Computed values

compound, space group, theory, result
Co3FeMnNi3, Cmmm, PBEsol, density of states within about 0.4 eV of the Fermi level 1.234 states/eV per atom; spin polarisation near the Fermi level -4.65 %; shear modulus (Hill average) 107.6 GPa; Young's modulus (Hill average) 271.0 GPa; highest zone-centre vibration of the computed cell 318.5 cm⁻¹; largest spin moment on one atom 2.649 μB
LuCu2Ni2In, P-4m2, r2SCAN, density of states within about 0.4 eV of the Fermi level 0.602 states/eV per atom